Computed values

Calculations on a Ga monovacancy (V_Ga) in GaN (gallium(III) nitride) (charge 0, spin 3/2, about C3v symmetry, nucleus: Ga with 4 N at 1.92 to 1.96 Å, 1.92 Å from the atom with the most spin, mean of 6 alike) with DD-PBE0 on HSE06 geometries yield a ⁶⁹Ga quadrupolar coupling constant C_Q of 8.18 MHz and a net spin within the atom's Voronoi cell of -0.004 electrons.